Computed values

Compound  Symmetry  Method  Result
PtMgCa2O6  C2/m, no. 12  r2SCAN  maximum ρλ over the transport axes 42.0 ×10⁻¹⁶ Ω m²; current spin polarisation P -98 %
InPt8Sr3  R3m, no. 160  r2SCAN  maximum ρλ over the transport axes 26.7 ×10⁻¹⁶ Ω m²
Mn2Pd5Au5  C2/m  r2SCAN  maximum ρλ over the transport axes 14.9 ×10⁻¹⁶ Ω m²; current spin polarisation P 45 %
Au2Ni4Si7  C2/m, no. 12  r2SCAN  maximum ρλ over the transport axes 59.1 ×10⁻¹⁶ Ω m²
Sn3PdRh5  P63/mcm, no. 193  r2SCAN  maximum ρλ over the transport axes 20.6 ×10⁻¹⁶ Ω m²
SrRh6Ge4  P-6m2  r2SCAN  maximum ρλ over the transport axes 23.4 ×10⁻¹⁶ Ω m²
Zr3IrPd2  Cmmm  r2SCAN  maximum ρλ over the transport axes 18.6 ×10⁻¹⁶ Ω m²
Hf2Ni2Ir2ZnAl  P-4m2  r2SCAN  maximum ρλ over the transport axes 11.6 ×10⁻¹⁶ Ω m²